{"compound": "aq. reaction yielding NH3 + P(O)(OH)2(OInCl2(H2O)) from H3PO4 + InCl2(NH2)(H2O)", "system": "1 molar in pure water, molecules treated as undissociated, explicit solvent omitted", "method": "r²SCAN-D4/SMD//B3LYP-D4", "remark": "checked against only a few measurements", "Gibbs energy of reaction at 25 °C [kJ/mol]": 4.3}
{"compound": "the aqueous reaction H2O2 + Nb(O)(OH)2(ONb(O)(OH)2) → Nb(O)(OH)3 + Nb(O)(OH)2(OOH)", "system": "undissociated molecules at 1 mol/L in pure water, no explicit solvent", "method": "PBE0-D3(BJ)/SMD//B3LYP-D4", "remark": "checked against only a few measurements", "Gibbs energy of reaction at 25 °C [kJ/mol]": 19.6}